Computed values

When a Ga atom (with a share of the trapped electrons; neighbours O at 1.91, 1.92 and 1.94 Å; nearest metal Ga at 2.67 Å; 1.65 Å from the defect) at an O vacancy (charge 0; the missing O was bonded to 2 Ga and 1 Zn; nearest metals Ga at 1.4 Å, Ga at 1.7 Å, Zn at 2.1 Å, Ga at 3.5 Å and Ga at 3.8 Å) in non-crystalline Ga-Zn oxide of metal composition Ga:Zn = 2:1 is calculated with LAK ΔSCF on r2SCAN geometries (remark: not checked against measurements; a learned potential made the glass), the core-level Ga 2p binding-energy shift (relative to its element's mean in the defect-free film) is -0.21 eV.
We ran LAK ΔSCF on r2SCAN geometries on a Ga atom (neighbours O at 1.86, 1.91, 1.96 and 1.97 Å; H at 1.79 Å; nearest metal Zn at 2.88 Å; 1.7 Å from the defect) at an O vacancy holding two H (charge +2; as one H on metal and a hydroxyl; the missing O was bonded to 1 In, 2 Ga and 1 Zn; nearest metals Ga at 1.7 Å, Zn at 2.0 Å, In at 2.2 Å, Ga at 2.9 Å and In at 3.8 Å) in amorphous In-Ga-Zn oxide (In:Ga:Zn = 2:1:1) (remark: not checked against measurements; a learned potential made the glass; without the cell's charged background, about 0.2 eV higher per unit of positive charge) and found that its core-level Ga 2p binding-energy shift (relative to its element's mean in the defect-free film) is 0.47 eV.
When the point defect Re_Ga in beta-Ga2O3 [C2/m] (charge +4, on the Ga site with 4 O at 1.84 to 1.87 Å, atom: Ga with 6 O at 1.90 to 2.33 Å, 3.7 Å from the defect) is calculated with HSE06 ΔSCF on r2SCAN geometries (remark: such values missed their lab check, which had only other elements), the core-level Ga 2p binding-energy shift (relative to the same site in the perfect crystal) is 1.46 eV and the core-level Ga 2p binding-energy shift (relative to the mean over Ga's sites in the perfect crystal) is 1.42 eV.
When a Ga atom (neighbours O at 1.87, 1.88, 2.12 and 2.16 Å; H at 1.59 Å; nearest metal Zn at 3.00 Å; 1.59 Å from the defect) at an O vacancy holding one H (charge +1; as H on metal; the missing O was bonded to 1 In and 2 Ga; nearest metals Ga at 1.8 Å, In at 2.3 Å, Zn at 2.8 Å, Zn at 2.8 Å and Zn at 3.1 Å) in amorphous mixed oxide of indium, gallium and zinc in the atomic proportions 1:2:1 is calculated with r2SCAN ΔSCF (remark: not checked against measurements; a learned potential made the glass; without the cell's charged background, about 0.2 eV higher per unit of positive charge), the core-level Ga 2p binding-energy shift (relative to its element's mean in the defect-free film) is -0.03 eV.